- free-standing (101) slab of polar orthorhombic (Pca21) ZrO2 with 3 cation layers, polar axis ∥ c, adsorbate-free, P+ and P− faces refer to the as-cut slab: r²SCAN on r²SCAN+rVV10 geometries (remark: not checked against measurements) energy of the crystal that it was cut from relative to the bulk monoclinic (P21/c) phase 50.0 meV per cation
- freestanding (101)-oriented tetragonal Hf0.5Zr0.5O2 (P42/nmc) thin film with a thickness of 3 cation layers, Miller indices referred to a 3.6 × 3.6 × 5.2 Å cell, alternating Hf and Zr planes, 4 H2O adsorbed per 45 Å² cell on each surface: PBEsol on r²SCAN+rVV10 geometries (remark: not checked against measurements) energy of the crystal that it was cut from relative to the bulk monoclinic (P21/c) phase 106.6 meV per cation
- a free-standing (011) film of 8 cation layers cut from polar orthorhombic (Pca21) HfO2, polar axis c, with 1 H2O taken up on each face per 37 Å² cell: one-shot HSE06 on r²SCAN+rVV10 orbitals and geometries (remark: not checked against measurements) energy of the crystal that it was cut from relative to the bulk monoclinic (P21/c) phase 71.9 meV per cation